Simulation summary

[r2SCAN+rVV10] antiperovskite MgCo3C, lead at the magnesium position, site fraction 1/8: spin polarization near the Fermi level = -22.00 %, maximum atom-resolved spin moment = 1.065 Bohr magnetons
[optB86b-vdW] L21 MnCo2Ge (remark: doubtful: the average over energy may be far from the value at the Fermi level itself, and can even change the other way): spin polarization near the Fermi level = 60.37 %
[HSE06] Fe5PtPdNi3(110) (P4mm, #99), 5.5 Å thick film (remark: doubtful): spin polarization near the Fermi level = -6.28 %
[PBEsol] MnB4, (010) film, about 11 Å thick, with C for the outermost B: spin polarization near the Fermi level = 0.58 %, maximum atom-resolved spin moment = 0.851 Bohr magnetons
[r2SCAN+rVV10] Ca2FeO3Br (P4/nmm, #129) (remark: not the ground state; doubtful: differences from other cells or methods may come from unequal k-meshes, smearings or other settings): spin polarization near the Fermi level = -55.00 %
[r2SCAN] Sr3MnFeO7 (I4mm, #107) (remark: doubtful): spin polarization near the Fermi level = 47.79 %
[optB88-vdW] MgCr5Se8 (F-43m, #216): spin polarization near the Fermi level = 99.78 %, maximum atom-resolved spin moment = 3.841 Bohr magnetons
[HSE06] EuHg (Pm-3m), (110) surface, 10.7 Å film: spin polarization near the Fermi level = -2.80 %, maximum atom-resolved spin moment = 7.059 Bohr magnetons
[r2SCAN] FeRhPd(110) (P4/nmm, #129), 3.8 Å thick film: spin polarization near the Fermi level = -50.99 %, maximum atom-resolved spin moment = 3.380 Bohr magnetons
[PBEsol] EuPtGe3 (I4mm), (100) surface, 8.9 Å film: spin polarization near the Fermi level = 73.45 %, maximum atom-resolved spin moment = 6.776 Bohr magnetons
[TM] MnCu2Al Heusler alloy(110) (Fm-3m, #225), 8.3 Å thick film (remark: doubtful): spin polarization near the Fermi level = -18.85 %
[r2SCAN] Gd2BiO2 (I4/mmm, #139), cerium at the gadolinium position, Ce doping level: 25% (remark: doubtful): spin polarization near the Fermi level = 46.16 %